Simulation summary

We ran r²SCAN on neutral He_i in Sr2MgIr4Ge3 (P-4m2) (30-atom cell, from the pure elements) and found that its defect formation energy is 2.2 eV. We ran GGA-PBEsol on neutral Al_In in Sc3In2AlN6 (P-3m1) (36-atom cell, from the pure elements) and found that its defect formation energy is -2.6 eV. When neutral Va_Nb in NbCoAl5 (P4/mmm) (28-atom cell, from the pure elements) is calculated with PET-OMat-S (machine-learned potential), the defect formation energy is 0.8 eV. We ran GGA-PBEsol on neutral Cr_Nb (site 3 of 3) in Nb5Cr (Cmmm) (24-atom cell, Cr-rich) and found that its defect formation energy is 0.4 eV.